BiGdO4 (0 0 1) [P2_1/c], 11.6 Å film
functional: PBEsol
specific surface energy: 1.09 J/m²

HgCd2SeTe2 (0 1 0) [Cm], 9.0 Å film
functional: MS2
remark: doubtful: it includes the strain energy of another functional's geometry
specific surface energy: 0.23 J/m²

InNiCoHf (1 1 0) [F-43m], 8.7 Å film
functional: PET-OMat-S (machine-learned potential)
specific surface energy: 1.54 J/m²

LiGeBiTe3 [P3m1], (11-20) surface, 6.4 Å film
functional: HSE06
specific surface energy: 0.37 J/m²

MoW2Nb2Ta (0 1 0) [Cmmm], 11.4 Å film
functional: PBEsol
specific surface energy: 2.90 J/m²

Al2IrHf (0 1 0) [Cmcm], 19.1 Å film
functional: rMS-RPBEl
remark: doubtful: it includes the strain energy of another functional's geometry
specific surface energy: 1.90 J/m²

SnSi3C [Imm2], (010) surface, 5.6 Å film
functional: r2SCAN
specific surface energy: 1.34 J/m²

Ga2InSc2N5 (1 0 0) [C2/m], 10.4 Å film
functional: LDA
remark: doubtful: it includes the strain energy of another functional's geometry
specific surface energy: 1.70 J/m²

In4Ag (1 1 0) [I4/mmm], 9.3 Å film
functional: WC
specific surface energy: 0.55 J/m²

Al5Ti4 (1 1 0) [I4/mmm], 6.1 Å film
functional: PBEsol
specific surface energy: 2.04 J/m²

K2RbCl3 (0 1 0) [Immm], 12.7 Å film
functional: r2SCAN
specific surface energy: 0.14 J/m²

SmKF4 (0 0 1) [Pnma], 7.7 Å film
functional: PBEsol
specific surface energy: 0.39 J/m²